Calculated properties

| Compound | Symmetry | Method | Remark | Energy of mixing from MgSnP2O8 and ZnSnP2O8 in the C2/m structure [meV/atom] |
|---|---|---|---|---|
| ordered Mg0.5Zn0.5SnP2O8 | C2/m | hybrid DFT (HSE06) | doubtful: it includes the strain energy of another functional's geometry | 0.922 |